First-principles data

Compound  Space group  Case  Theory  Minimum H-Cu distance [angstrom]
copper (Cu)  Fm-3m  pair of substitutional fluorine (replacing copper) and interstitial hydrogen atoms, 108-site supercell, pair separation 2.76 Å, 3 common host neighbors, H coordinated by 6 Cu  DFT-r2SCAN  1.82